Computed values

amorphous SiO2 with a surface OH density of 4.1 nm⁻², band of the rock of CH2 bonded to C and Si (mixed with the rock of CH2 bonded to two C; the lower in wavenumber of 2 such; one mode per cell) at the reacting site after the step O-H* + Si(nPr)(OMe)3 → O-Si(nPr)(OMe)2* + MeOH, cell area 1.5 nm² | r2SCAN+rVV10 (remark: one small patch, and a learned potential made the glass; the product may have lower forms; less sure, as it couples to atoms that were held) | portion of the band attributable to the stated motion: 51 %
NH2/NH-terminated β-Si3N4(0001) (6.0 NH2 nm⁻², 6.0 NH nm⁻²), band of the rock of NH2 bonded to Si (3 modes per cell) at the reacting site before the step N-H* + Hf(OMe)4 → N-Hf(OMe)3* + MeOH, cell area 1.5 nm² | r2SCAN+rVV10 (remark: less sure, as it couples to atoms that were held) | portion of the band attributable to the stated motion: 72 %
OH/H-terminated Si(100)-(2×1) (one of each per dimer, all OH on the same side of the dimer row), band of the scissor of CH2 bonded to C and N (mixed with the antisymmetric deformation of CH3 bonded to C; antisymmetric deformation of CH3 bonded to N; 2 modes per cell) at the reacting site after the step O-H* + Hf(NEtMe)4 → O-Hf(NEtMe)3* + HNEtMe, cell area 1.2 nm² | r2SCAN+rVV10 (remark: the product may have lower forms) | portion of the band attributable to the stated motion: 46 %
pristine α-Al2O3(0001), band of the Si-O stretch of O bonded to three Al and Si (mixed with the skeletal bend at Al bonded to six O; symmetric Al-O stretch of O bonded to three Al and Si; one mode per cell) at the reacting site after the step SiMe3(NMe2) → SiMe3* + NMe2*, cell area 1.4 nm² | r2SCAN+rVV10 (remark: the product may have lower forms; less sure, as it couples to atoms that were held) | portion of the band attributable to the stated motion: 32 %
(-111) facet of monoclinic HfO2 hydroxylated to 2.3 terminal and 2.3 bridging OH sites per nm², band of the torsion of OH bonded to Hf (mixed with the Hf-O stretch of OH bonded to Hf; one mode per cell) at the reacting site before the step OH* + EtSH → SEt* + H2O, cell area 1.3 nm² | r2SCAN+rVV10 | portion of the band attributable to the stated motion: 66 %